Calculated properties

| formula | space group | system | theory | E_vac − E_CBM [eV] |
|---|---|---|---|---|
| (100) Mo₃ZrRb₂O₁₂ surface | C2/c, No. 15 | outermost layer O, subsurface O and Rb, from the bulk band edges | DFT-HSE06 | 3.09 |
| (001) AgBi₃O₁₀P₂ surface | P1, No. 1 | outermost layer O, subsurface BiO, from the bulk band edges | DFT-r2SCAN | 3.59 |
| (110) C₂₂H₂₀CuN₄O₆ surface | P1̄, No. 2 | outermost layer H (out of C₂H), subsurface 2 H (out of C₂H₃), C (out of CH₂), H (out of OH₂), OH (out of OH₂), C, C, H, O, 2 H (out of CH₂), C₂H (out of C₂H₃), C₂H, 2 C (out of C₂H) and CN, from the bulk band edges | DFT-HSE06 | 3.13 |
| Sr2ZnBiN | P21/m | (10-1) surface, ending in Bi over Sr, from the bulk band edges | r²SCAN+rVV10 | 3.02 |